Computed values

compound	theory	remark	result	measured
L12 VRh3 (111)/rhombohedral Ti5Al2C3 (0001) stack	r²SCAN+rVV10	-	separation work 5.51 J m-2; shortest nearest-neighbour distance across the interface 2.50 Å; work function of the film minus that of the substrate 0.37 eV	-
hexagonal NbN (10-10)/cubic ScPt3 (100) stack	r²SCAN+rVV10	-	separation work 3.31 J m-2; shortest nearest-neighbour distance across the interface 2.04 Å; work function of the film minus that of the substrate 0.80 eV	-
cubic InP (110)/cubic Ge (110) stack	r²SCAN+rVV10	-	separation work 2.09 J m-2; smallest atom-to-atom distance between the two slabs 2.35 Å; interfacial dipole -0.14 eV	-
antifluorite Li2O (111)/cubic BP (111)B stack	r²SCAN+rVV10	-	separation work 1.52 J m-2; shortest nearest-neighbour distance across the interface 1.34 Å; interfacial dipole -3.42 eV	-
trigonal Er2O2Se (0001)/tetragonal PbTiO3 (100) stack	r²SCAN+rVV10	-	separation work 1.34 J m-2; shortest nearest-neighbour distance across the interface 1.97 Å; interfacial dipole 0.18 eV	-
Co (0001)/BN (0001) (layered boron nitride structure) stack	r²SCAN+rVV10	this method failed its lab check	ideal work of separation (W_sep) 0.48 J m-2; Wad (capped at 2γ_metal) 0.48 J m-2; equilibrium contact angle 144 deg	Co on BN (cubic): work of adhesion = 0.178 J/m² (polycrystal, liquid metal, high pressure high temperature contact, from solidified droplets, wetting angle)
Pm-3m HoTl(100) on Fm-3m TiN(100)	r²SCAN+rVV10	-	separation work 2.14 J m-2; shortest nearest-neighbour distance across the interface 2.33 Å; work function of the film minus that of the substrate 0.65 eV	-
Sn(100) on ZnAl2O4(001) (spinel structure)	r²SCAN+rVV10	this method failed a lab check: a work of adhesion's change between two substrates	ideal work of separation (W_sep) 0.45 J m-2; Wad (capped at 2γ_metal) 0.45 J m-2; equilibrium contact angle 104 deg	-
trigonal NiTe2 (0001)/tetragonal Ta2Se (001) stack	r²SCAN+rVV10	-	separation work 0.51 J m-2; shortest nearest-neighbour distance across the interface 3.53 Å; work function of the film minus that of the substrate 0.94 eV	-
Pb (111)/NbC (110) (rock salt type) stack	r²SCAN+rVV10	-	ideal work of separation (W_sep) 2.11 J m-2; Wad (capped at 2γ_metal) 0.93 J m-2; equilibrium contact angle 0 deg; interface distance d_int 2.22 Å	-
Pb (001)/CaMoO4 (001) (scheelite type) stack	r²SCAN+rVV10	this method failed a lab check: a work of adhesion's change between two substrates	ideal work of separation (W_sep) 0.31 J m-2; Wad (capped at 2γ_metal) 0.31 J m-2; equilibrium contact angle 110 deg	-
Pm-3m NdHg(100) on I4/mcm Ta2Si(211)	r²SCAN+rVV10	-	separation work 3.02 J m-2; shortest nearest-neighbour distance across the interface 2.92 Å; work function of the film minus that of the substrate -1.32 eV	-
Ag (111)/SrO-ended SrTiO3 (001) (cubic perovskite type) stack	r²SCAN+rVV10	this method failed a lab check: a work of adhesion's change between two substrates	ideal work of separation (W_sep) 0.67 J m-2; Wad (capped at 2γ_metal) 0.67 J m-2; equilibrium contact angle 117 deg	-
Pnma TiB(210) on P63mc CdSe(10-10)	r²SCAN+rVV10	this method failed a lab check: work of separation	separation work 1.38 J m-2	-
Ru (0001)/TaB (111) (CrB type) stack	r²SCAN+rVV10	-	ideal work of separation (W_sep) 5.37 J m-2; Wad (capped at 2γ_metal) 5.37 J m-2; equilibrium contact angle 49 deg; interface distance d_int 1.79 Å	-
orthorhombic Bi2GeO5 (100)/tetragonal Cu2HgGeS4 (001) stack	r²SCAN+rVV10	-	separation work 0.59 J m-2; shortest nearest-neighbour distance across the interface 2.14 Å; interfacial dipole -0.23 eV	-